DFT results

## La5HgTe4 (space group I4/m)
r²SCAN+rVV10 results
N(EF): 0.51 per eV per atom

## La8GaBi5 (space group I-4)
r²SCAN+rVV10 results
N(EF): 0.73 per eV per atom

## Al5Pd6Sc (space group Cmmm)
DFT-r2SCAN results
N(EF): 0.34 per eV per atom

## PdZr6N (space group P-1)
DFT-r2SCAN results
N(EF): 0.86 per eV per atom

## Mg8Ga2Ge (space group C2/m)
DFT-r2SCAN results
N(EF): 0.28 per eV per atom

## Au6Pd2Hf (space group C2/m)
DFT-r2SCAN results
N(EF): 0.31 per eV per atom

## Sc6CoZn3 (space group P21/m)
DFT-r2SCAN results
N(EF): 0.62 per eV per atom

## AlZnPd2 (space group P4/mmm)
DFT-r2SCAN results
N(EF): 0.34 per eV per atom

## Ba2Ga7Al (space group P-4m2)
DFT-r2SCAN results
N(EF): 0.23 per eV per atom

## Ir2Sr (space group P6_3/mmc)
DFT-r2SCAN results
N(EF): 0.74 per eV per atom

## AgFe4Hf (space group F-43m)
DFT-r2SCAN results
N(EF): 0.32 per eV per atom

## SnNiCoMg (space group F-43m)
DFT-r2SCAN results
N(EF): 0.27 per eV per atom

## Au4In2AlSn3 (space group P3m1)
DFT-r2SCAN results
N(EF): 0.32 per eV per atom

## Al2AgMg6 (space group P-62m)
DFT-r2SCAN results
N(EF): 0.38 per eV per atom

## Pt4Ba3Ge4 (space group Immm)
DFT-r2SCAN results
N(EF): 0.50 per eV per atom

## AmAl2CeO6 (space group Imm2)
r²SCAN+U results
N(EF): 0.27 per eV per atom

## ThY2Rb3S6 (space group C2/m)
r²SCAN+rVV10 results
N(EF): 0.36 per eV per atom

## Bi2Ca5As2 (space group Cmce)
r²SCAN+rVV10 results
N(EF): 0.38 per eV per atom

## Zr2MnIr (space group P4/mmm)
DFT-r2SCAN results
N(EF): 0.84 per eV per atom

## Sn5Ni3Sb (space group P2/m)
DFT-r2SCAN results
N(EF): 0.42 per eV per atom

## AlSr2Ge (space group P2_1/m)
DFT-r2SCAN results
N(EF): 0.53 per eV per atom

## CuPd4LaSb2 (space group R-3m)
DFT-r2SCAN results
N(EF): 0.48 per eV per atom

## PtRh8 (space group I4/mmm)
DFT-r2SCAN results
N(EF): 1.32 per eV per atom

## Zn11GaSn (space group C2/m)
DFT-r2SCAN results
N(EF): 0.29 per eV per atom

## Sc2ZnGa3 (space group P3m1)
DFT-r2SCAN results
N(EF): 0.43 per eV per atom

## NpPdSrSe3 (space group P2_1/m)
r²SCAN+rVV10 results
N(EF): 0.16 per eV per atom

## Ga11RhSr (space group C2/m)
DFT-r2SCAN results
N(EF): 0.33 per eV per atom

## Ba4Zn4Al (space group P42/n)
DFT-r2SCAN results
N(EF): 0.87 per eV per atom

## Sn2Al2Sr (space group I4/mmm)
DFT-r2SCAN results
N(EF): 0.33 per eV per atom

## Sn3Pd5Mn (space group P6_3/mcm)
DFT-r2SCAN results
N(EF): 0.28 per eV per atom

## GaLaSi (space group Pmma)
DFT-r2SCAN results
N(EF): 0.24 per eV per atom

## Au3AgHf2 (space group P4mm)
DFT-r2SCAN results
N(EF): 0.29 per eV per atom